Computed values

According to HSE12s, a sheet of Mo3S3SeTe2 in Cm (1 layer) has a calculated smallest valence-to-conduction band gap at the same k-point of 1.868 eV and a directionally averaged hole effective mass (harmonic mean) of 0.697 m₀. According to PBEsol+DMFT, a freestanding sheet of monoclinic MnV₂S₆ in C2/m (2 ML) has a maximum PM-phase persistent d-shell moment of 1.642 Bohr magnetons, a largest unscreened (instantaneous) d-shell local moment of 2.389 Bohr magnetons and a quasiparticle mass enhancement of 2.123. At the r²SCAN+D3(BJ) level, a neutral Sb vacancy (site 3 of 5) in BiSb5Te9 in P3m1 (45-atom cell) shows a mean outward NN displacement Δr around the defect of -0.029 Å and a maximum host-atom displacement of 0.167 Å. According to DFT-LDA, tetragonal Hf₂Ni in I4/mcm (remark: doubtful: it includes the strain energy of another functional's geometry) has an enthalpy of formation of -0.3 eV atom⁻¹. According to r2SCAN meta-GGA, monoclinic Cs₂In₂As₂O in C2/m has a V/N of 30 A^3/atom. At the DFT-LDA level, a neutral Se vacancy defect (site 1 of 3) in monoclinic ordered GeSe₀.₇₅Te₀.₂₅ in Pm (32-atom supercell, referenced to the pure elements) (remark: doubtful: it includes the strain energy of another functional's geometry) shows an E_f of 2.5 eV. At the PET-OMAD-S (machine-learned potential) level, a Rh dopant on a Nb site (12-fold site) in tetragonal Nb₅Se₄ in I4/m (substitution level 1/15) shows a substitutional energy of 0.5 eV. At the HSE06 hybrid DFT level, orthorhombic CrPdAs(001) in Pnma (15.1 Å thick film) shows a calculated energy gap of 0.0 eV. At the HISS level, a freestanding sheet of GaBNP shows an electron affinity χ of 3.6 eV. According to GGA-PBEsol, a Cd dopant on an In site (site 3 of 5) in tetragonal Sr₃ScIn₁₂ in P4/mmm (substitution level 1/24) has a lattice parameter along the a axis of 4.691 Å, a cell length c of 18.63 Å, an avg. dopant–NN distance (12 neighbors) of 3.318 Å and a ΔV/V (per-atom volumes) of -0.159 %. At the GGA-PBEsol level, a (100)-oriented slab of SrCo₂Ga₂ (approximately 10 Å thick, with Cd on the outermost Ga sites) shows a net magnetization of 0.1 μB/atom. According to HSE06 hybrid DFT, hexagonal Ti₄AlSiC₂(112̄0) in P6̄m2 (4.5 Å thick film) has a calculated energy gap of 0.0 eV.